1. Si (Fd-3m) with Pb on 0.781% of the Si sites (3.9×10²⁰ cm⁻³), periodic array of neutral dopants, at the undoped r2SCAN lattice, no spin-orbit coupling: HSE06 on r2SCAN geometries (remark: not checked against measurements) band velocity relative to the undoped band's (corrected for the array's band folding, conduction band, at the level that one electron per dopant would reach) 1, spectral weight kept by the unfolded band (conduction band, at the level that one electron per dopant would reach) 98 %, share of the band on Pb (conduction band, at the level that one electron per dopant would reach) 1.2 %, share of the band on the replaced atom before doping (conduction band, at the level that one electron per dopant would reach) 0.8 %
2. SiO2 in non-crystalline form, one NH3 molecule, at one cell's bottleneck, in a ring of 11 Si and 11 O atoms, centred 2.2 Å from the nearest atom of the undisturbed glass, closest contact H to O 2.10 Å, at the transition state: r2SCAN+rVV10 (remark: a learned potential made the glass; a lower path may be missing) Bader charge of the molecule 0.02 e, longest bond length in the molecule 1.017 Å, largest displacement of an atom of the glass 0.33 Å, strain energy of the glass 0.38 eV
3. amorphous In-Zn oxide (In:Zn = 1:5), Zn atom (bonded to 4 O; 3.91 Å from the defect) at interstitial H (charge +1; as a hydroxyl; nearest metals Zn at 2.3 Å, Zn at 2.3 Å, Zn at 2.6 Å, Zn at 2.6 Å and Zn at 2.7 Å): LAK on r2SCAN geometries (remark: such values missed their lab check; a learned potential made the glass) quadrupole coupling C_Q of ⁶⁷Zn -12.6 MHz
4. bare monoclinic HfO2(-111), C atom (in C2H6N; bonded to 3 H and N; one of 2 alike) of the adsorbed product of the step Zr(NMe2)4 → Zr(NMe2)3* + NMe2*, coverage 0.76 per nm²: PBEsol ΔSCF on r2SCAN+rVV10 geometries (remark: its lab check passed, but had no case like this; the product may have lower forms) core-level C 1s binding energy (from the vacuum level of the adsorbate-free surface, calibrated to one measured line) 289.91 eV